DFT results

DFT-r2SCAN predicts that an In atom (bonded to 6 O at 2.08 to 2.27 Å) in non-crystalline InGaZnO$_{4}$ formed by cooling at 3 kelvin per picosecond (undefected host, quenched structure no. 7) (remark: such values missed their lab check, which had only other elements; a learned potential made the glass; the sign means little, as η is near 1) has a ¹¹⁵In C_Q of -174 MHz and an asymmetry parameter η of the electric field gradient tensor of 0.92.
DFT-HSE06 gives wurtzite Al0.75Sc0.25N with Ca on 8.33% of the cation sites and Hf on 8.33% of the cation sites (stress-free, one quasi-random Al28Sc12Hf4Ca4N48 cell, single domain) (remark: not checked against measurements) an elastic stiffness constant C$_{11}$ of 278 GPa, an elastic stiffness constant C$_{12}$ of 144 GPa, an elastic stiffness constant C$_{13}$ of 129 GPa, an elastic stiffness constant C$_{33}$ of 188 GPa and an elastic stiffness constant C$_{44}$ of 96 GPa.